Computed values

orthorhombic NiGe in Pnma | vdW-DF2 | density of states within about 0.2 eV of the Fermi energy 0.324 states/eV per atom
Fe<sub>2</sub>VScC in P4/mmm | HSE03 (remark: doubtful: a missing or small moment may come from starting with too little spin, or none) | density of states within about 0.2 eV of the Fermi energy 0.650 states/eV per atom
AlRu<sub>7</sub> in Fm-3m | GGA-PBEsol | density of states within about 0.2 eV of the Fermi energy 1.145 states/eV per atom
Al<sub>4</sub>Ga<sub>3</sub>Ba<sub>2</sub>Ge in P-4m2 | rMS-RPBEl | density of states within about 0.2 eV of the Fermi energy 0.217 states/eV per atom